First-principles data

Compound & Symmetry & Case & Theory & Remark & Result \\
\hline
WAu$_2$Ag & P4/mmm & - & LDA & - & mean density of states in a window of roughly ±0.2 eV centred on E$_F$ 0.589 states/eV per atom; Fermi velocity averaged over the Fermi surface 5.203 10⁵ m/s \\
Pb$_3$ZnSTe$_3$ & R3m & - & r²SCAN & - & ρ 7.705 g/cc; ⟨d$_{NN}$⟩ 3.030 angstrom; unit-cell parameter a 4.362 angstrom; lattice constant c 43.23 angstrom; mean bond length between the Zn site and its 6 nearest neighbours 2.941 angstrom \\
As$_2$SO & P$\bar{1}$ & - & rVV10 & - & enthalpy of formation -0.4 eV per atom \\
MoHfSe₃Te & P3m1 & in the unit cell of TiMoSe₃Te & MN12-SX & - & computed bandgap energy 0.0 eV \\
Ta$_2$Ru$_3$Al & P4/mmm & - & PBEsol & - & computed bandgap energy 0.0 eV \\
MgCdZnO$_3$ & Cm & - & mTASK & doubtful & hole effective mass (harmonic mean over directions) 0.922 m₀ \\
AgBSeS & Cc & - & HSE06 & doubtful: it relaxed to a cell whose proportions differ from the given one's by over 8% & computed bandgap energy 2.8 eV \\
W$_2$AlSi$_3$ & P4mm & - & mBEEF & - & mean density of states in a window of roughly ±0.2 eV centred on E$_F$ 0.337 states/eV per atom \\
ScBiS & P4/nmm & - & PBEsol & - & computed bandgap energy 0.0 eV \\
Ca2HfZrP4 & P2/m & - & r²SCAN & without LO-TO splitting & highest-frequency Γ mode without LO–TO splitting 335 1/cm \\
ScInAl$_2$O$_6$ & P$\bar{3}$m1 & - & LAK & doubtful: it includes the strain energy of another functional's geometry & enthalpy of formation -3.1 eV per atom \\
Sc$_4$GaN$_5$ & I4/m & - & WC & - & computed bandgap energy 0.5 eV \\